1. Cu2RhSe4 (space group P2/m): r2SCAN Bader volume averaged over Cu sites 14.2 Å3, Bader volume averaged over Rh sites 15.6 Å3, Bader volume averaged over Se sites 22.5 Å3
2. tetragonal Ge$_2$MgNi$_9$ (space group No. 123): r2SCAN Bader volume averaged over Mg sites 4.8 Å3, Bader volume averaged over Ni sites 11.7 Å3, Bader volume averaged over Ge sites 12.3 Å3
3. tetragonal B$_2$Ru$_5$V$_2$Zr (space group No. 127): r2SCAN Bader volume averaged over Zr sites 11.6 Å3, Bader volume averaged over V sites 10.6 Å3, Bader volume averaged over Ru sites 16.5 Å3, Bader volume averaged over B sites 7.1 Å3
4. Mg2Au6Zn (space group P42/mnm): r2SCAN Bader volume averaged over Mg sites 5.4 Å3, Bader volume averaged over Au sites 21.6 Å3, Bader volume averaged over Zn sites 11.8 Å3
5. rhombohedral FeO$_{24}$P$_6$Ti$_3$ (space group No. 146): r²SCAN+U Bader volume averaged over Fe sites 7.3 Å3, Bader volume averaged over Ti sites 6.7 Å3, Bader volume averaged over P sites 2.8 Å3, Bader volume averaged over O sites 16.3 Å3
6. orthorhombic AgNi$_2$Y$_6$ (space group No. 71): r2SCAN Bader volume averaged over Y sites 21.8 Å3, Bader volume averaged over Ni sites 26.9 Å3, Bader volume averaged over Ag sites 39.5 Å3
7. tetragonal IrNiPdRh (space group No. 99): r2SCAN Bader volume averaged over Ni sites 10.1 Å3, Bader volume averaged over Rh sites 13.6 Å3, Bader volume averaged over Ir sites 15.0 Å3, Bader volume averaged over Pd sites 14.8 Å3
8. orthorhombic PdS$_2$Sr (space group No. 63): r2SCAN Bader volume averaged over Sr sites 19.4 Å3, Bader volume averaged over Pd sites 20.2 Å3, Bader volume averaged over S sites 27.2 Å3
9. RbNa2As (space group Pmmn): r²SCAN+rVV10 Bader volume averaged over Rb sites 35.1 Å3, Bader volume averaged over Na sites 12.6 Å3, Bader volume averaged over As sites 64.2 Å3
10. Sr15Pd5O24 (space group C2): r2SCAN Bader volume averaged over Sr sites 16.4 Å3, Bader volume averaged over Pd sites 12.1 Å3, Bader volume averaged over O sites 13.9 Å3
11. Y5Pt2In (space group I4/mcm): r2SCAN Bader volume averaged over Y sites 18.8 Å3, Bader volume averaged over Pt sites 34.0 Å3, Bader volume averaged over In sites 45.3 Å3
12. monoclinic Ba$_4$Ca$_3$Sr$_4$ (space group No. 12): r2SCAN Bader volume averaged over Ba sites 51.6 Å3, Bader volume averaged over Sr sites 53.1 Å3, Bader volume averaged over Ca sites 66.5 Å3
13. tetragonal Ga$_3$PtSr$_2$Zn$_4$ (space group No. 115): r2SCAN Bader volume averaged over Sr sites 18.8 Å3, Bader volume averaged over Pt sites 25.9 Å3, Bader volume averaged over Zn sites 17.9 Å3, Bader volume averaged over Ga sites 21.5 Å3
14. Sr4Al3Si (space group Pmm2): r2SCAN Bader volume averaged over Sr sites 23.5 Å3, Bader volume averaged over Al sites 39.2 Å3, Bader volume averaged over Si sites 45.5 Å3
15. monoclinic BeSb$_2$ (space group No. 15): r²SCAN+rVV10 Bader volume averaged over Be sites 3.5 Å3, Bader volume averaged over Sb sites 37.0 Å3
16. hexagonal Ba$_5$O$_{13}$P$_3$ (space group No. 176): r2SCAN Bader volume averaged over Ba sites 24.5 Å3, Bader volume averaged over P sites 2.9 Å3, Bader volume averaged over O sites 17.0 Å3